Q: What does r2SCAN give for CaCo4Be2B2 (P-4, No. 81)?
A: The maximum on-site magnetic moment is 0.75 Bohr magnetons, the saturation magnetization is 0.00 T, the absolute value of the spin polarization at EF is 0.0 % and the E(lowest non-FM order) − E(FM) is -28 meV per magnetic atom.

Task: estimate the r2SCAN result for rhombohedral CH3NH3GeCl3.
Answer: E_form -0.59 eV atom⁻¹

Task: estimate the r2SCAN linear response result for La3NdFe4O12 (Pm, No. 6).
Answer: spin-wave bandwidth (linear response) 103 meV, Curie-Weiss temperature from linear response -823 K and spin-wave speed c from linear-response exchange parameters 35.9 km/s

Q: What does PBEsol give for NpPd2Ge2 (P4/nmm, No. 129)?
A: The E_form is -0.38 eV atom⁻¹.